Simulation summary

r2SCAN gives Al3Mg3O14Si2Ta in P321, #150 a mean atomic volume of 11 A^3/atom.
PBEsol gives Al2Er in Fd-3m, #227 ((001) biaxial strain, ε = +2.4%) (remark: doubtful: the run may have ended in a false, metastable or unconverged electronic or spin state) a N(E) within ~0.2 eV of EF of 5.532 states/eV per atom, a spin polarization around the Fermi energy of -90.79 %, a largest local magnetic moment (spin contribution) of 2.406 μB, an E(ε) − E(0) of 100.8 meV atom⁻¹ and a half-trace of the in-plane stress tensor (compression negative) of 3.720 GPa. In experiments on unstrained Al2Er (Fd-3m), the ordered moment is 8.8 μB (for Er, neutron diffraction).
r2SCAN gives C3Cr2Hf2 in R3m, #160 (+2% (10-10) biaxial strain, out-of-plane dimension fixed) an average nearest-neighbour interatomic distance of 2.101 angstrom, a minimum first-shell distance around C of 1.908 angstrom and a d_max from C to its first coordination shell of 2.343 angstrom.
rVV10 predicts that C4H8I4Sn in P-421c, #114 (at p = 4.5 GPa) (remark: without LO-TO splitting) has a top zone-centre optical mode of 3119 cm-1.
r2SCAN gives Pt4Ru5 in I4/mmm, #139 (+1% uniaxial strain parallel to [110]) a lattice parameter along the a axis of 8.210 angstrom, a unit-cell edge length c of 3.825 angstrom, a density ρ of 16.56 g cm⁻³, an average nearest-neighbour interatomic distance of 2.654 angstrom, a minimum first-shell distance around Pt of 2.665 angstrom and a d_max from Pt to its first coordination shell of 2.879 angstrom.
LAK gives RbRuS2 in C2/c (at 6 GPa) (remark: doubtful: the average over energy may be far from the value at the Fermi level itself, and can even change the other way) a N(E) within ~0.2 eV of EF of 0.598 states/eV per atom.
vdW-DF2 gives Ag3La4Pd in Pmm2, #25 a N(E) within ~0.2 eV of EF of 1.055 states/eV per atom.
PBEsol gives Sr3Bi2 in P-3m1 a relative energy E_rel (reference: R-3 structure) of 31.96 meV atom⁻¹.
PBEsol predicts that Cr3O8Sn in P2, #3 has a reflectance R at λ = 589 nm of 25.56 %, a n at 589 nm of 2.840, an extinction coefficient κ (λ = 589 nm) of 0.718, a n at 193 nm of 1.834 and an extinction coefficient κ (λ = 193 nm) of 1.653.
r2SCAN predicts that In3Rh in P42/mnm, #136 (at p = 4 GPa) has a mean atomic volume of 21 A^3/atom.
r2SCAN predicts that Cl6KV in F-43m, #216 (+2% uniaxial strain parallel to [111]) has an E(ε) − E(0) of 0.358 meV atom⁻¹ and a longitudinal stress in uniaxial tension (+) or compression (−) of 0.294 GPa.
r2SCAN gives Ti5Zn3 in Cmmm, #65 (keeping the Ti5Al3 lattice) an average nearest-neighbour interatomic distance of 2.800 angstrom and an average nearest-neighbor distance at the 12-coordinate Zn site of 2.853 angstrom.
HSE06+D3(BJ) gives C14H18Br2N2Pd in P-1, #2 (at p = 2 GPa) a theoretical direct band gap of 3.833 eV.
r2SCAN predicts that MnNbO3 in R-3, #148 has a mean atomic volume of 12 A^3/atom.
HSE06@PBE predicts that As2Cd2Sr in P-3m1, #164 (-0.8% uniaxial strain parallel to [0001]) has a theoretical band gap Eg of 0.8 eV.
PBEsol gives Cl5Cs2Ni in P4/mmm, #123 a transverse acoustic velocity vT in polycrystalline form of 1.673 km s⁻¹ and a Debye characteristic temperature from elastic data of 175.7 K.
r2SCAN gives AuCrZr2 in P4/mmm, #123 a density ρ of 9.798 g cm⁻³, an average nearest-neighbour interatomic distance of 2.834 angstrom, a lattice parameter along the a axis of 3.316 angstrom, a unit-cell edge length c of 6.649 angstrom and an average nearest-neighbor distance at the 8-coordinate Cr site of 2.790 angstrom.
PET-OMat-S (machine-learned potential) gives MoCo4Cu in I422 a lowest zone-center optical phonon frequency (negative if imaginary) of -88.63 cm-1.
SevenNet-0 (machine-learned potential) predicts that F6KU in R-3, #148 has an elastic stiffness constant C44 of 2.91 GPa, a VRH Poisson's ratio of 0.395, a polycrystalline longitudinal sound velocity of 2.030 km s⁻¹, a transverse acoustic velocity vT in polycrystalline form of 0.848 km s⁻¹ and a Debye characteristic temperature from elastic data of 109.0 K.
HSE06 predicts that Ge10PbSn5 in P3m1, #156 ((0001) biaxial strain, ε = +2%) has a N(E) within ~0.4 eV of EF of 0.059 states/eV per atom.
MS-B86bl gives B3CNi8 in P422, #89 ((110) biaxial strain, ε = -1.2%) a N(E) within ~0.4 eV of EF of 0.618 states/eV per atom.
OFR2 predicts that CrHfN4Ti2 in R3m, #160 has a N(E) within ~0.2 eV of EF of 0.317 states/eV per atom, a spin polarization around the Fermi energy of -22.18 % and a largest local magnetic moment (spin contribution) of 2.285 μB.
PET-OMAD-S (machine-learned potential) predicts that Hf5SnN8 in F-43m has a Hill-averaged shear modulus GH of 112.3 GPa, a Young's modulus (Voigt–Reuss–Hill average) of 286.8 GPa, an elastic stiffness constant C11 of 315.9 GPa, an elastic stiffness constant C12 of 164.0 GPa, an elastic stiffness constant C44 of 146.0 GPa and a VRH Poisson's ratio of 0.277.
PBEsol gives HfPbSe6Sr2 in P4mm, #99 a mean atomic volume of 30 A^3/atom.
G0W0+BSE gives NO in P21/c, #14 a binding energy E_bind of the lowest momentum-direct exciton of 2.876 eV, a lowest optically allowed excitonic transition energy of 6.459 eV and a RI at 589 nm (incl. excitons) of 1.583.
MACE-MPA-0 (machine-learned potential) predicts that LaInBi2 in P6/mmm has an elastic stiffness constant C44 of 16.25 GPa, a VRH Poisson's ratio of 0.345, a polycrystalline longitudinal sound velocity of 2.808 km s⁻¹, a transverse acoustic velocity vT in polycrystalline form of 1.367 km s⁻¹ and a Debye characteristic temperature from elastic data of 142.1 K.
vdW-DF3-opt1 predicts that CoCsH6Hg in P312, #149 (at p = 3 GPa) has a theoretical direct band gap of 1.722 eV.
PET-OMat-S (machine-learned potential) predicts that Al2As3In3Sb2 in Imm2, #44 has a mean atomic volume of 30 A^3/atom.
SevenNet-0 (machine-learned potential) gives AgHoO2 in R-3m, #166 (remark: not the ground state) a mean atomic volume of 14 A^3/atom.
r²SCAN+D3(BJ) gives C28H12F4N4O2S2 in P-1, #2 (at p = 3 GPa) (remark: doubtful: two programs disagree under rVV10) a me* of 1.31 m_e.
PBEsol+U predicts that MoO8V2 in Cmm2, #35 (-1.5% uniaxial strain parallel to [100]) has a reciprocal of the direction-averaged inverse hole effective mass of 1.990 m_e, an E(ε) − E(0) of 2.130 meV atom⁻¹ and a longitudinal stress in uniaxial tension (+) or compression (−) of -3.345 GPa.
LDA gives CsNSi in P4/nmm, #129 a reciprocal of the direction-averaged inverse hole effective mass of 1.960 m_e.